{"compound": "LaOs2B2", "space_group": "Fddd", "method": "DFT (r2SCAN)", "atomic volume [Å³/atom]": 15.4}